[ωB97X-D3(BJ)] gaseous SiCl3(NCO), name: trichloro(isocyanato)silane: zero-point energy EZP = 0.545 eV, maximum harmonic vibrational wavenumber = 2397 cm^-1
[scalar-relativistic r²SCAN] an isolated pair of neutral Sc and Rh atoms, lowest electronic state found, head-on collision, by centre-of-mass energy (remark: not checked against measurements): distance of closest approach at 1000 eV = 0.587 Å, distance of closest approach at 3000 eV = 0.4024 Å
[r²SCAN+rVV10] monoclinic HfO2 (-111), hydroxylated to 2.3 terminal and 2.3 bridging OH per nm², with 0.8 HCl adsorbed per nm², 1.31 nm^2 surface supercell: valence band maximum of the slab relative to vacuum = -6.91 eV, E_LUMO − E_vac of the slab = -2.39 eV
[r²SCAN with semicore states] a-InGaZnO4 (cooling rate 270 K/ps), O atom (bonded to 2 In and 1 Ga at 1.84 to 2.22 Å), sample 6, generated by quenching, no defect introduced (remark: such values missed their lab check; a learned potential made the glass): C_Q(¹⁷O) = 6.01 MHz
[a collision-limit estimate on r²SCAN-D4//PBE0-D3(BJ)] gas-phase reaction YCl2(NHtBu) → YCl2 + NHtBu (remark: not checked against measurements): upper-bound log10 k(p→∞) at 200 °C, with k in s⁻¹ = -22.6, upper-bound log10 k(p→∞) at 300 °C, with k in s⁻¹ = -15.2, upper-bound log10 k(p→∞) at 400 °C, with k in s⁻¹ = -10.0
[optB88-vdW//r²SCAN+rVV10] bare Cu(111), reaction HfCl4 → HfCl3* + Cl* at a full inhibitor layer of pyrrole (bound by pyrrole → C4H4N* + ½ H2; 4.0 per nm²), 1.48 nm² cell (remark: not checked against measurements; the inhibitors move aside, over an unknown barrier): ΔE, separated reactants → adsorbed products = -0.95 eV
[PBE0-D3(BJ)//ωB97X-D3(BJ)] gas-phase ion-pair formation e⁻ + InCl3(py) → InCl3⁻ + pyridine⁺ + e⁻, py: pyridine (remark: not checked against measurements): thermochemical onset at 0 K = 7.89 eV
[RPBE//rev-vdW-DF2] reaction Mo(N(CH3)2)4* → Mo(CH3NCH2)(N(CH3)2)3* + H* on Mo(111): forward activation barrier from the adsorbed reactant = 0.28 eV, transition-state energy relative to the gas-phase reactant = -0.13 eV
[B2GP-PLYP-D3(BJ)//ωB97X-D3(BJ)] gas-phase bond fission of TeO3 yielding TeO2 + O (remark: not checked against measurements): BDE at 0 K = 1.72 eV
[r2SCAN] amorphous indium-gallium oxide (1:5 In:Ga), H atom (neighbours Ga at 1.62 Å (which has 4 O), Ga at 1.89 Å (4 O); nearest O at 2.48 and 2.63 Å) at an O vacancy holding one H (charge -1; as H on metal; the missing O was bonded to 3 Ga; nearest metals Ga at 1.6 Å, In at 1.8 Å, Ga at 2.1 Å, Ga at 3.1 Å and Ga at 3.4 Å) (remark: such values missed their lab check, which had only other elements; a learned potential made the glass; metals trap two of the electrons, and in HSE06 such forms are almost never as stable as charge +1): quadrupolar coupling C_Q(²H) = 0.090 MHz, η (EFG) = 0.04
[PBEsol on r²SCAN+rVV10 geometries] a free-standing (211) film of 2 cation layers cut from antipolar orthorhombic (Pbca) ZrO2, indexed on a 10.1 × 5.3 × 5.1 Å cell, bare (remark: not checked against measurements; it may have no barrier to the lower form; only metastable): surface formation energy (mean of both faces) = 1.19 J m⁻², relative energy ΔE referenced to monoclinic P21/c bulk = 886.0 meV per cation, vacuum-level difference ΔE_vac between the two sides (absolute value) = 0.00 eV
[transition-state theory with Eckart tunneling on r²SCAN-D4//ωB97X-D3(BJ)] gas-phase formation of SiHI2NHNH2 and H2 from SiH2I2 and N2H4 by protonolysis (remark: the same calculation in ωB97M-V missed its lab check on rates): log₁₀[k∞(100 °C)/(cm³ molec⁻¹ s⁻¹)] = -29.1, log₁₀[k∞(200 °C)/(cm³ molec⁻¹ s⁻¹)] = -26.2, log₁₀[k∞(300 °C)/(cm³ molec⁻¹ s⁻¹)] = -24.1, log₁₀[k∞(400 °C)/(cm³ molec⁻¹ s⁻¹)] = -22.6
[r²SCAN+rVV10] atomic Cl adsorbed on bare α-quartz SiO2(0001), closed by siloxane bridges, coverage 0.70 per nm²: minimum non-bonding separation of adsorbate Cl from surface O = 2.61 Å
[r²SCAN+rVV10] non-crystalline Al2O3 with 7.2 surface OH groups per square nanometer, reaction PhPO3H2 → C6H6O3P* + H* (by O-H scission; PhPO3H2 = phenylphosphonic acid), simulation cell cross-section 1.11 nm² (remark: one patch of a glass that a learned potential made; other bonds change too; the slab has a lower form): Bader net atomic charge of the reacting Al at the saddle point = 2.60 e, Bader net atomic charge of the reacting H at the saddle point = 0.64 e
[transition-state theory on r²SCAN+rVV10] amorphous WO3 with 4.1 OH per nm² (a model of tungsten's native oxide), bis(ethylcyclopentadienyl)ruthenium adsorbed on a full inhibitor layer of (dimethylamino)trimethylsilane (bound by SiMe3(NMe2) + H* → SiC3H9* + C2H7N; 2.7 per nm²), less one molecule per cell,, 1.46 nm² cell, gas at 10 Pa (remark: not checked against measurements; one patch of a glass that a learned potential made; with estimated vibrations): log10 of the equilibrium site occupancy (fraction of sites) by the intact molecule at 250 °C, neglecting reactions = -6.6
[ωB97M-V//ωB97X-D3(BJ)] gas-phase dissociation HfCl3(acac)⁻ → HfCl3⁻ + acac, acac: acetylacetonato (remark: not checked against measurements): dissociation energy at 0 K = 5.91 eV
[r2SCAN] YAu (Cmcm), at the r2SCAN equilibrium geometry, lattice constants ordered a < c < b: G/A (ballistic) across (111) = 0.505 ×10¹⁵ S/m²
[ωB97M-V/C-PCM//B3LYP-D4] aqueous oxidation of the Si-Si bond of Si(SiH3)F2-SiH3 (a cluster model of silicon) by H2O2 with H3O⁺, nonconcerted oxidation, 3 additional explicit H₂O, 1 M preformed etchant complex (remark: this method missed its lab check; the change with temperature is unreliable): decadic logarithm of the Eyring–Polanyi rate per bond in s⁻¹ at 80 °C with the pre-formed etchant complex at 1 mol dm⁻³ = -4.3
[ωB97X-D3(BJ)] gaseous Si(CH3)3(OSi(OCH3)(OSiH3)2): dipole moment μ = 0.98 D
[LAK on r²SCAN geometries] amorphous gallium-zinc oxide (2:1 Ga:Zn), O atom (bonded to 3 Ga at 1.85 to 2.00 Å), sample 2, generated by quenching, no defect introduced (remark: such values missed their lab check; a learned potential made the glass): C_Q(¹⁷O) = 4.52 MHz
[r2SCAN] Fe (Im-3m), pure shear stress on the (110) plane in the [1-10] direction (remark: functionals differ widely for this metal): true shear stress at a shear strain of 21% = 6.19 GPa, true shear stress at a shear strain of 24.5% = 6.48 GPa, true shear stress at a shear strain of 28% = 6.34 GPa
[CCSD(T)//ωB97X-D3(BJ)] gaseous Re(OH)4, name: tetrahydroxorhenium (remark: not checked against measurements): VIE = 8.48 eV, adiabatic ionization energy = 7.29 eV, vertical electron affinity (VEA) = 1.06 eV
[HSE06] hexagonal BN, Gd-for-B substitution (GdB): no-phonon line energy for electron trapping by the defect in charge state +1 = 4.85 eV, lattice reorganization energy λ (e⁻ capture, initial q = +1) = 0.74 eV, average phonon energy for electron capture in charge state +1 = 107 meV, classical activation energy for non-radiative electron capture by a centre of charge +1 = 5.73 eV, luminescence band maximum for radiative capture of an electron by the defect with charge +1 = 4.12 eV, luminescence band width at room temperature for capture of an electron by the defect with charge +1 = 0.67 eV
[B3LYP-D4/C-PCM with no outer waters] [VF4(H2O)2]⁻(aq), octahedral, spin multiplicity 3: min. bond length (V-F) = 1.896 Å, length of the longest vanadium–fluorine bond = 1.902 Å, V–OH₂ distance = 2.209 Å